{"formula": "a-InGaZnO4 obtained at a quenching rate of 3 K ps⁻¹", "case": "O atom (bonded to 2 In and 1 Ga; to 2 In, 1 Ga and 1 Zn without the defect; 3.67 Å from the defect) at an O vacancy (charge +2; the missing O was bonded to 2 Ga and 1 Zn; nearest metals Ga at 1.9 Å, Zn at 1.9 Å, Ga at 2.0 Å, Zn at 3.2 Å and Zn at 3.3 Å)", "xc": "r²SCAN", "remark": "not checked against measurements; a learned potential made the glass; without the cell's charged background, about 0.2 eV higher per unit of positive charge; with the core hole its sign may differ", "initial-state O 1s core-level binding energy shift relative to the O average in the defect-free film [eV]": -0.36, "initial-state ΔBE(O 1s) vs. the same atom without the defect [eV]": -0.22}
{"formula": "amorphous In-Ga-Zn oxide (In:Ga:Zn = 2:1:2)", "case": "O atom (bonded to 2 In, 1 Ga and 1 Zn; 2.62 Å from the defect) at interstitial H (charge -1; as H on metal; nearest metals Zn at 1.6 Å, Ga at 1.8 Å, In at 3.0 Å, Zn at 3.5 Å and In at 3.5 Å)", "xc": "r²SCAN", "remark": "not checked against measurements; a learned potential made the glass; usually not the lowest form at this charge; includes a lasting rearrangement of the glass; without the cell's charged background, about 0.2 eV higher per unit of positive charge; with the core hole its sign may differ", "initial-state O 1s core-level binding energy shift relative to the O average in the defect-free film [eV]": 0.04, "initial-state ΔBE(O 1s) vs. the same atom without the defect [eV]": -0.04}
{"formula": "In2O3 in the amorphous state", "case": "O atom (bonded to 4 In; 3.23 Å from the defect) at an O vacancy (charge +2; the missing O was bonded to 4 In; nearest metals In at 2.3 Å, In at 2.5 Å, In at 2.5 Å, In at 2.6 Å and In at 3.1 Å)", "xc": "r²SCAN", "remark": "not checked against measurements; a learned potential made the glass; without the cell's charged background, about 0.2 eV higher per unit of positive charge; with the core hole its sign may differ", "initial-state O 1s core-level binding energy shift relative to the O average in the defect-free film [eV]": 0.20, "initial-state ΔBE(O 1s) vs. the same atom without the defect [eV]": 0.29}
{"formula": "non-crystalline In–Ga–Zn oxide with [In]:[Ga]:[Zn] = 1:1:2", "case": "O atom (bonded to 1 In and 3 Zn; to 1 In and 2 Zn without the defect; 2.76 Å from the defect) at interstitial H (charge -1; as a hydroxyl; nearest metals Zn at 2.4 Å, Zn at 2.4 Å, Zn at 2.5 Å, Ga at 2.8 Å and In at 3.0 Å)", "xc": "r²SCAN", "remark": "not checked against measurements; a learned potential made the glass; it may ionize in a larger cell; metals trap two of the electrons, and in HSE06 such forms are almost never as stable as charge +1; without the cell's charged background, about 0.2 eV higher per unit of positive charge; with the core hole its sign may differ", "initial-state O 1s core-level binding energy shift relative to the O average in the defect-free film [eV]": -0.65, "initial-state ΔBE(O 1s) vs. the same atom without the defect [eV]": 0.02}
{"formula": "amorphous Ga2O3", "case": "O atom (neighbours Ga at 1.81 Å (which has 5 O), Ga at 1.90 Å (6 O), Ga at 2.23 Å (5 O)), defect-free, quenched sample 3", "xc": "r²SCAN", "remark": "not checked against measurements; a learned potential made the glass", "initial-state O 1s core-level binding energy shift relative to the O average in the defect-free film [eV]": -0.97}
{"formula": "non-crystalline In–Ga–Zn oxide with [In]:[Ga]:[Zn] = 1:1:4", "case": "O atom (bonded to 4 Zn; 3.67 Å from the defect) at interstitial H (charge -1; as a hydroxyl; nearest metals Zn at 2.2 Å, Zn at 2.3 Å, In at 2.5 Å, Zn at 2.7 Å and Zn at 2.9 Å)", "xc": "r²SCAN", "remark": "not checked against measurements; a learned potential made the glass; metals trap two of the electrons, and in HSE06 such forms are almost never as stable as charge +1; includes a lasting rearrangement of the glass; without the cell's charged background, about 0.2 eV higher per unit of positive charge; with the core hole its sign may differ", "initial-state O 1s core-level binding energy shift relative to the O average in the defect-free film [eV]": -0.52, "initial-state ΔBE(O 1s) vs. the same atom without the defect [eV]": 0.06}
{"formula": "amorphous ternary oxide containing indium and gallium in a mole ratio of 1 to 2", "case": "O atom (bonded to 1 In and 2 Ga; 2.54 Å from the defect) at an O vacancy holding one H (charge -1; as H on metal; the missing O was bonded to 1 In and 3 Ga; nearest metals In at 2.0 Å, Ga at 2.1 Å, Ga at 2.2 Å, Ga at 2.4 Å and Ga at 3.2 Å)", "xc": "r²SCAN", "remark": "not checked against measurements; a learned potential made the glass; metals trap two of the electrons, and in HSE06 such forms are almost never as stable as charge +1; without the cell's charged background, about 0.2 eV higher per unit of positive charge; with the core hole its sign may differ", "initial-state O 1s core-level binding energy shift relative to the O average in the defect-free film [eV]": 0.07, "initial-state ΔBE(O 1s) vs. the same atom without the defect [eV]": -0.40}
{"formula": "non-crystalline In–Ga–Zn oxide with [In]:[Ga]:[Zn] = 4:2:3", "case": "O atom (bonded to 1 In, 1 Ga and 1 Zn; 3.47 Å from the defect) at an O vacancy (charge 0; the missing O was bonded to 2 In and 2 Zn; nearest metals In at 2.1 Å, Zn at 2.1 Å, Zn at 2.6 Å, In at 3.2 Å and In at 3.5 Å)", "xc": "r²SCAN", "remark": "not checked against measurements; a learned potential made the glass; it may ionize in a larger cell; includes a lasting rearrangement of the glass; with the core hole its sign may differ", "initial-state O 1s core-level binding energy shift relative to the O average in the defect-free film [eV]": 0.02, "initial-state ΔBE(O 1s) vs. the same atom without the defect [eV]": 0.31}
{"formula": "amorphous ternary oxide containing indium and gallium in a mole ratio of 3 to 1", "case": "O atom (bonded to 2 In and 1 Ga; 3.41 Å from the defect) at an O vacancy (charge 0; the missing O was bonded to 2 In and 1 Ga; nearest metals Ga at 1.6 Å, In at 2.0 Å, In at 2.6 Å, In at 2.9 Å and In at 3.7 Å)", "xc": "r²SCAN", "remark": "not checked against measurements; a learned potential made the glass; with the core hole its sign may differ", "initial-state O 1s core-level binding energy shift relative to the O average in the defect-free film [eV]": 0.40, "initial-state ΔBE(O 1s) vs. the same atom without the defect [eV]": 0.11}
{"formula": "amorphous ternary oxide containing indium and zinc in a mole ratio of 5 to 1", "case": "O atom (bonded to 2 In and 1 Zn; to 3 In and 1 Zn without the defect; 1.77 Å from the defect) at an O vacancy (charge +2; the missing O was bonded to 2 In and 1 Zn; nearest metals In at 1.9 Å, Zn at 2.0 Å, In at 2.2 Å, In at 3.0 Å and In at 3.2 Å)", "xc": "r²SCAN", "remark": "not checked against measurements; a learned potential made the glass; the structure isn't a minimum in HSE06; without the cell's charged background, about 0.2 eV higher per unit of positive charge; with the core hole its sign may differ", "initial-state O 1s core-level binding energy shift relative to the O average in the defect-free film [eV]": -0.23, "initial-state ΔBE(O 1s) vs. the same atom without the defect [eV]": 0.27}
{"formula": "non-crystalline In–Ga–Zn oxide with [In]:[Ga]:[Zn] = 1:2:1", "case": "O atom (bonded to 2 In, 1 Ga and 1 Zn; 3.20 Å from the defect) at an O vacancy holding one H (charge -1; as H on metal; the missing O was bonded to 2 In and 1 Ga; nearest metals Ga at 1.6 Å, In at 1.9 Å, In at 2.3 Å, In at 3.2 Å and Zn at 3.3 Å)", "xc": "r²SCAN", "remark": "not checked against measurements; a learned potential made the glass; metals trap two of the electrons, and in HSE06 such forms are almost never as stable as charge +1; without the cell's charged background, about 0.2 eV higher per unit of positive charge; with the core hole its sign may differ", "initial-state O 1s core-level binding energy shift relative to the O average in the defect-free film [eV]": 0.02, "initial-state ΔBE(O 1s) vs. the same atom without the defect [eV]": -0.12}
{"formula": "non-crystalline In–Ga–Zn oxide with [In]:[Ga]:[Zn] = 2:1:1", "case": "O atom (bonded to 1 In, 1 Ga and 1 Zn; to 2 In, 1 Ga and 1 Zn without the defect; 3.01 Å from the defect) at an O vacancy (charge +2; the missing O was bonded to 2 In and 1 Ga; nearest metals In at 2.2 Å, Ga at 2.7 Å, Zn at 2.7 Å, In at 2.7 Å and Zn at 3.0 Å)", "xc": "r²SCAN", "remark": "not checked against measurements; a learned potential made the glass; without the cell's charged background, about 0.2 eV higher per unit of positive charge; with the core hole its sign may differ", "initial-state O 1s core-level binding energy shift relative to the O average in the defect-free film [eV]": 0.89, "initial-state ΔBE(O 1s) vs. the same atom without the defect [eV]": 0.34}